bare Ru(0001) slab, C atom (in C3H7Cl2Si; bonded to 2 H and 2 C) of reacted Si(nPr)Cl3 (split into C3H7Cl2Si (on Ru) and Cl (on Ru)), θ = 0.99 nm⁻² by r²SCAN+rVV10 (remark: other products may be lower) => C–H bond length 1.10 angstrom, smallest bond length d(C–C) 1.52 angstrom, largest bonded C–C distance 1.53 angstrom, height h above the top non-H atom of the adsorbate-free slab 3.7 angstrom
surface reaction CHCC_ads → CH_ads + C2_ads at the Co/Si-terminated (100) surface of CoSi by harmonic transition-state theory on optB88-vdW//rev-vdW-DF2 (remark: the same calculation in rev-vdW-DF2 missed its lab check on barriers) => log10 of the rate constant of the forward reaction in s⁻¹ at 200 °C -3.8, log10 of the rate constant of the forward reaction in s⁻¹ at 300 °C -0.8, log10 of the rate constant of the forward reaction in s⁻¹ at 400 °C 1.3, 300 °C reverse rate constant per site at unit coverages, log10(k/s⁻¹) 3.4
zinc-blende InP (F-43m), Gd on In's site, in the growth that favours it most, with chemical potentials relative to the elements of -3.01 eV for Gd and 0 eV for In by r²SCAN+rVV10 with HSE06 band edges (remark: the guest's 4f shell is frozen; not checked against measurements) => ΔE$_f$(q = 0) with the Fermi energy at the VBM 1.78 eV, defect formation enthalpy with the Fermi energy at midgap 1.78 eV
V_O filled by two H in amorphous In$_2$O$_3$ by HISS (remark: a learned potential made the glass; not checked against measurements) => standard deviation over sites of the Fermi level at which charge states +2 and 0 have equal formation energy 0.25 eV, transition energy E(+2/0), standard deviation over sites, after any downhill jump in each charge state 0.22 eV
gas-phase reaction NbMe5 + H2O → NbMe4(OH) + CH4 by CCSD(T)//PBE0-D3(BJ) (remark: not checked against measurements) => reaction enthalpy change, ΔH$_{rxn}$ (298 K) -160.4 kJ/mol
transition state of the gas-phase oxidative addition Ir(MeCp) + CH4 → IrH(MeCp)(CH3), step 2 of 2 along the triplet reaction coordinate by ωB97X-D3(BJ) => C-H bond length (bond that breaks during the reaction) 1.46 angstrom, Mayer bond order of the C–H bond broken in the reaction 0.39, separation of the iridium and carbon atoms between which the reaction forms a bond 2.15 angstrom, Mayer bond order for the iridium–carbon bond established in the course of the reaction 0.65, separation of the iridium and hydrogen atoms between which the reaction forms a bond 1.62 angstrom, Mayer bond order for the iridium–hydrogen bond established in the course of the reaction 0.61
gaseous RuCl4, name: ruthenium tetrachloride by r²SCAN-D4//ωB97X-D3(BJ) (remark: not checked against measurements; a ground state's spin is unsure) => vertical IE 9.20 eV, adiabatic ionization energy (AIE) 9.21 eV, vertical electron affinity (VEA) 2.71 eV, adiabatic EA 4.01 eV
overall reaction Ta(CH$_3$O)$_5$(g) + (2/3) Si$_3$H$_8$(g) = TaSi$_2$(s) + 5 CO(g) + (61/6) H$_2$(g) by RPBE//rev-vdW-DF2 (remark: this method missed its lab check, putting depositions too far uphill) => reaction energy from total electronic energies 8.85 eV, reaction Gibbs energy at 200 °C with all gaseous species at partial pressures of 1 bar -1.12 eV, reaction Gibbs energy at 300 °C with all gaseous species at partial pressures of 1 bar -2.79 eV, reaction Gibbs energy at 400 °C with all gaseous species at partial pressures of 1 bar -4.47 eV
gas-phase dissociation Me2O → CH2OMe + H, parent molecule: dimethyl ether by r²SCAN-D4//ωB97X-D3(BJ) (remark: not checked against measurements) => BDE at 0 K 3.86 eV
O$_2$ molecule at an interstitial site in amorphous InGaZnO with an In:Ga:Zn ratio of 1:3:2, site by a void, relaxed structure for q = 0: triplet O$_2$, zero metal coordination on each O by HSE06 (relaxed in HSE06) (remark: a learned potential made the glass; not checked against measurements, and a related check on crystals missed; one site in one model) => (0/2-) transition level below the conduction band 0.49 eV, (0/-) acceptor level below the conduction band 0.48 eV, (-/2-) double acceptor level below the conduction band 0.50 eV
Cu(111) (clean surface), reaction BuNH2 → C4H10N* + H* (by N-H scission; BuNH2 = butylamine), 0.88 nm² surface unit cell, gas-phase pressure of 10 Pa by transition-state theory on optB88-vdW//r²SCAN+rVV10 (remark: r2SCAN+rVV10 missed its lab check on sticking probabilities) => log10 of the forward rate constant from the adsorbed state (s⁻¹) at 250 °C -0.9
gas-phase reaction Ta(NtBu)(NEtMe)3 + HF → Ta(NtBu)F(NEtMe)2 + HNEtMe by ωB97M(2)//PBE0-D3(BJ) (remark: not checked against measurements; the reactants first form a complex; the barrier from the reactants' complex may be much higher) => ΔH^‡ at 298 K for one step, referenced to isolated reactants -34.2 kJ/mol
gas-phase dissociation Sn(iPr)⁻ → Sn + iPr⁻ by ωB97M-V//ωB97X-D3(BJ) (remark: not checked against measurements; an atom's spin-orbit lowering may be too small) => dissociation energy (T = 0 K) 3.09 eV
polar Pca2₁ phase of Hf$_{0.5}$Zr$_{0.5}$O$_2$ with 6.25 cat.% Si, stress-free boundary conditions, one quasirandom Hf$_{15}$Zr$_{15}$Si$_2$O$_{64}$ simulation cell, whole-cell polarization switching that swaps polar and spacer layers by DFT (PBEsol) (remark: not checked against measurements) => relative energy of the reversed state (initial state = 0, dopants not redistributed) -1.9 meV per formula unit, P$_s$ = ΔP/2 along the c axis 41.8 μC cm⁻²
amorphous multicomponent oxide with In, Ga and Zn cations in a mole ratio of 10:1:1, O atom (bonded to 4 In at 2.08 to 2.29 Å), melt-quench model no. 4, without defects by r²SCAN with semicore states (remark: such values missed their lab check; a learned potential made the glass) => nuclear quadrupole coupling constant C_Q of ¹⁷O 2.81 MHz
PF$_3$ adlayer on the Si-terminated (10-11) surface of hexagonal MoSi$_2$, cell cross-section 1.07 nm^2 by rev-vdW-DF2 => Φ at 0.9 adsorbates per nm² 5.24 eV, adsorbate Bader charge, averaged over the adlayer, at 0.9 adsorbates/nm² -0.31 e, Φ at 1.9 adsorbates per nm² 5.33 eV, adsorbate Bader charge, averaged over the adlayer, at 1.9 adsorbates/nm² -0.28 e, Φ at 2.8 adsorbates per nm² 5.36 eV, adsorbate Bader charge, averaged over the adlayer, at 2.8 adsorbates/nm² -0.25 e